We ran r2SCAN on Nb-substituted ZnO (P63mc, Zn-site dopant fraction 1.39%, dopant density 5.9×10²⁰ cm⁻³) (periodic array of neutral dopants, at the undoped r2SCAN lattice, site symmetry m, no spin-orbit coupling) (remark: not checked against measurements; another form is close in energy, and other methods may prefer it) and found that its ⟨E⟩ − E<sub>VBM</sub> of the lowest majority-spin Nb d conduction-band level is 1.89 eV, its bottom of the lowest Nb d level in the majority-spin channel of the conduction band, relative to the valence band maximum is 1.87 eV, its top of the lowest majority-spin Nb d level in the conduction band above the valence band edge is 1.90 eV, its occupation of the lowest majority-spin Nb d state in the CB is 100 % and its Nb-projected weight of the lowest spin-majority Nb d state in the conduction band is 73 %.